Calculated properties

formula, space group, case, theory, remark, result
As on In's site in free-standing monolayer InSe, -, -, rev-vdW-DF2, -, most stable charge with Fermi level in mid gap 0.00 e
HF-induced splitting of SiH2(OH)-SnH3 (SiGeSn model cluster) at its Si–Sn bond under aqueous conditions, -, "associative attack at 1 molar etchant, with 3 more water molecules included explicitly", ωB97M-V/SMD//B3LYP-D4, this method missed its lab check, Gibbs energy of the product complex relative to the separated reactants (25 °C) -81.2 kJ/mol
palladium monosilicide, #62, "vacancy-mediated Si self-diffusion jump, migration path of 3.61 Å, initial-to-final site vector (0.15, -0.5, -0.5) in crystal coordinates", DFT (r2SCAN), not checked against measurements, energy barrier 1.09 eV
a-InGaZnO4 model prepared by cooling at 3 K/ps, -, "Zn atom (neighbours O at 2.03, 2.06, 2.10, 2.13 and 2.22 Å; H at 1.83 Å; nearest metal Ga at 2.86 Å; 1.83 Å from the defect) at interstitial H (charge 0; as H on metal; nearest metals Zn at 1.7 Å, Zn at 1.8 Å, Ga at 2.9 Å, Zn at 3.4 Å and Zn at 3.5 Å)", LAK on r²SCAN geometries, a learned potential made the glass; the isotropic part lacks core polarization; this form is never the stable one in HSE06, isotropic ⁶⁷Zn hyperfine coupling -33.5 MHz; principal ⁶⁷Zn hyperfine value (smallest in size) -17.4 MHz; principal ⁶⁷Zn hyperfine value (middle in size) -39.1 MHz; principal ⁶⁷Zn hyperfine value (largest in size) -43.9 MHz
bilayer α-In2Se3 with oppositely polarized layers (tetrahedral sides outward) sliding from AbBcA BaCcB into AbBcA CbAaC registry, -, "biaxial strain of +2%, stacking sequence read from the bottom up, capital letters denote anions", rev-vdW-DF2, not checked against measurements, lattice constant (fixed at the lone layer's with this strain) 4.138 Å; change in the electrostatic potential step (vacuum above minus below) -65.9 mV; switchable 2D polarization (half the magnitude of the change in the vertical dipole per area) 0.292 pC/m; 2D elastic constant C11 of one layer 57.4 N/m; 2D elastic constant C12 of one layer 21.7 N/m
"wurtzite AlN with 8.33% Y on the cation sublattice, the Y atoms occupying only every other basal plane", -, "free of stress, Al44Y4N48 per cell, coherent 180° polarization switching through the hexagonal layered form", HSE06 on r²SCAN+rVV10 geometries, not checked against measurements, switching barrier 247.4 meV per formula unit
dissociative attachment process e + YFCl2 → Cl⁻ + YFCl in the gas phase, -, -, PBE0-D3(BJ)//ωB97X-D3(BJ), not checked against measurements, thermochemical threshold energy at 0 K 1.70 eV
gaseous CoI(CO)⁺, -, "quartet, cation of: carbonyliodocobalt", ωB97X-D3(BJ), a ground state's spin is unsure, Hirshfeld charge on the Co atom 0.49 e; Hirshfeld charge on the I atom 0.22 e; Hirshfeld charge on the carbonyl ligand 0.29 e; Hirshfeld spin population on the Co atom 2.40; Hirshfeld spin population on the I atom 0.58; Hirshfeld spin population on the carbonyl ligand 0.02
gas-phase dissociative ionization e⁻ + ZrCl(OMe)3 → ZrCl(OMe)2 + OCH3⁺ (rearranged) + 2 e⁻, -, -, r²SCAN-D4//ωB97X-D3(BJ), not checked against measurements, thermochemical threshold energy at 0 K 12.11 eV
isolated Mo adatom on Cu(100) with 25% Zn in the top layer, -, -, DFT (PBEsol), not checked against measurements; the added element's arrangement is assumed, hopping diffusion barrier in the easiest direction 0.645 eV; barrier for exchange with a surface atom 0.578 eV
hydrogenated amorphous silicon carbide (SiC:H) with 42% H (modelled as Si40C44H60), -, "reaction Si-Si + H2O → Si-OH + H-Si of one molecule with one Si-Si bond, at one 2.4 Å bond picked for a low transition state, with the attacked Si bonded to 3 C and 1 Si, and the leaving Si to 3 C and 1 Si at angles of 96°, 101° and 118° to the bond", r²SCAN on r²SCAN+rVV10 geometries, the same calculation in r2SCAN+rVV10 missed its lab check on reaction energies; the glass is a bond-switching model, "reaction energy (from the free gas and the empty glass, negative if favourable) -0.20 eV"
corundum (alumina), -, "point defect Hf_Al, charge 0, 1 unpaired e⁻, defect conc. 1E20/cm³", HSE06 (partly with r²SCAN force constants) + T-matrix and Boltzmann transport, the same calculation in r2SCAN missed its lab check; leaves out scattering by the defect's spin or reorientation; may not be converged in the phonon mesh; the force constants are rough, lattice thermal conductivity at 300 K (perpendicular to c) 24.1 W/(m K); lattice thermal conductivity at 300 K (along c) 24.9 W/(m K)
diffusion of the Sc vacancy along the coincidence interface of Al3Sc(111) with Ru(0001), -, "matched at 3:13 surface cells, rotated by 16.1°, Ru strained by 2.7% and 2.7%", DFT (r2SCAN), this method missed its lab check; an idealized interface, "migration barrier (along [10-1]) 2.06 eV; migration barrier (along [-12-1]) 2.06 eV; migration barrier in the easiest direction minus the bulk's -1.82 eV; migration barrier in the easiest direction minus the bulk's, plus the segregation energy -2.62 eV"
the first transition state in the aqueous cleavage of the In-N bond of [In(OH)3-NH2]⁻ (a cluster model of InN in an alkali) by HCl, -, "3 further explicit waters, etchant at 1 mol/L, its parts already together, a path on which the metal first binds the new group; at this point: In-Cl forms", B3LYP-D4/C-PCM, -, In-N distance (bond to the leaving group) 2.210 Å; magnitude of the imaginary frequency 63 cm-1; In-Cl distance (forming bond) 3.275 Å; angle between the forming bond and the bond to the leaving group 70 degrees
diffusion of the Cu self-interstitial along the (101)[010] symmetric tilt grain boundary in θ-CuAl2, -, -, DFT (r2SCAN), not checked against measurements; a lower structure of the clean boundary exists, "migration barrier (along [010]) 0.97 eV; migration barrier (along [-101]) 0.97 eV; migration barrier in the easiest direction minus the bulk's 0.23 eV; migration barrier in the easiest direction minus the bulk's, plus the segregation energy -0.62 eV"
"native oxide of tungsten, modeled as amorphous WO3 with 4.1 OH per nm²", -, "reaction OH* + BuPO3H2 → O2P(OH)Bu* + H2O (BuPO3H2 = butylphosphonic acid), in-plane cell area 1.46 nm²", HSE06-D3(BJ)//r²SCAN+rVV10, "r2SCAN+rVV10 missed its lab check on barriers; from a constrained structure, not a true saddle; one patch of a glass that a learned potential made", activation barrier (from the adsorbed state) 1.02 eV; transition-state energy (relative to the separated reactants) -0.60 eV
"TiSi2(001) (Strukturbericht C54, clean surface)", -, "B atom (bonded to 4 H and B) of intact adsorbed B2H6, coverage = 0.64/nm2", r²SCAN on r²SCAN+rVV10 geometries, "the thin slab distorts; the surface is metastable, as it has a lower form; at best metastable, as a reacted form is lower; a charge-transfer final state, so the main line may lie higher", "Bader charge of B (with the core hole, counting its charge) -0.28 e; adsorbate's gain of Bader electrons with the core hole (which overstates the charge transfer) 0.96"
Ru at the coincidence interface of Cu(111) with N-terminated wurtzite AlN(000-1), -, "substituting on the most open Cu site, one solute atom per 0.72 nm², matched at 13:9 surface cells, rotated by 13.9°, AlN strained by -2.2% and -2.2%", DFT (r2SCAN), "not checked against measurements; an idealized interface, with no sites tried inside the AlN", segregation energy from a substitutional site in bulk Cu (negative if bound) 0.58 eV
non-crystalline Ga-Zn oxide of metal composition Ga:Zn = 1:5, -, "O atom (bonded to 1 Ga and 3 Zn; 2.61 Å from the defect) at an O vacancy (charge 0; the missing O was bonded to 1 Ga and 3 Zn; nearest metals Zn at 1.3 Å, Zn at 1.6 Å, Zn at 1.8 Å, Ga at 2.3 Å and Zn at 3.3 Å)", DFT (r2SCAN), not checked against measurements; a learned potential made the glass; with the core hole its sign may differ, initial-state O 1s binding-energy shift (relative to its element's mean in the defect-free film) 0.35 eV; initial-state O 1s binding-energy shift (relative to the same atom without the defect) 0.08 eV
dissociation of cyclo[CH2CH2CH2CH2CHCH]* into cyclo[CH2CH2CH2CHCHCH]* and H* on the Si-terminated (112) surface of tetragonal WSi2, -, -, r²SCAN+rVV10//rev-vdW-DF2, the same calculation in rev-vdW-DF2 missed its lab check, activation barrier from the adsorbed reactant 0.77 eV; energy of the transition state relative to the gas-phase reactant -0.79 eV
[WO(C6H6O7)(OH)2](aq), -, "distorted octahedral, singlet, ligand bound by 1 alcohol O and 2 carboxyl O, protonated at carboxyl O ×2; ligand, in any protonation state: citrate", ωB97M-V/SMD//B3LYP-D4 with no outer waters, -, HOMO energy -10.395 eV; LUMO energy (may be a diffuse state) -0.102 eV; continuum solvation energy -150.6 kJ/mol; dipole moment 12.38 D
BaIr2P2, #139, crystal structure from r2SCAN, LAK + Boltzmann transport with a constant mean free path, the same calculation in r2SCAN missed its lab check, apparent carrier density from the size of the mean Hall coefficient at 295 K 8.13 ×10²² cm⁻³; Hall mobility at 295 K per nm of mean free path 0.510 cm²/(V s)
KAu4Sn2, #120, crystal structure from r2SCAN, PBEsol + Boltzmann transport with a constant mean free path, not checked against measurements, "transverse orbital magnetoresistance Δρ/ρ (averaged over three axes, with field times mean free path at 100 T nm) 5.1 %; transverse orbital magnetoresistance Δρ/ρ (averaged over three axes, with field times mean free path at 1000 T nm) 87 %; longitudinal orbital magnetoresistance Δρ/ρ (averaged over three axes, with field times mean free path at 100 T nm) 2.0 %; longitudinal orbital magnetoresistance Δρ/ρ (averaged over three axes, with field times mean free path at 1000 T nm) 26 %"
"O-deficient site (V_O) with 2 F added, close to the a-HfO2/a-InGa3Zn2O8 interface", -, 0.1 Å into the a-HfO2 from interface 2, DFT (r2SCAN), one site in one model; the defect moves or rebonds away from this site; a lower structure may be missing; includes a wider rearrangement of the stack; not checked against measurements, binding energy (positive if bound) relative to 2 separate atoms of interstitial F 4.0 Å into the amorphous HfO2 (Fermi level at the VBM of amorphous InGa3Zn2O8) 0.05 eV